DFT results

Within DFT-r2SCAN, orthorhombic Mg2CoRuP2 [Ibam] is found to have a largest sphere-integrated spin magnetisation of 0.65 μ_B.

Within DFT-r2SCAN, orthorhombic Tl2Fe3S4 [Ibam] is found to have a largest sphere-integrated spin magnetisation of 3.24 μ_B and an energy by which the best altermagnetic configuration is favored over the best non-altermagnetic one of -2.5 meV per magnetic atom.